| compound | symmetry | system | theory | density of states within about 0.4 eV of the Fermi energy [states/eV per atom] |
|---|---|---|---|---|
| CGeSi2 | P3m1 | Ga at the Si position (Ga_Si) (next to 1 Ge and 3 Si), 25% Ga | MS2 | 0.158 |
| ordered Ta0.5Nb0.5Ru3 | P4/mmm | - | DFT (LDA) | 1.064 |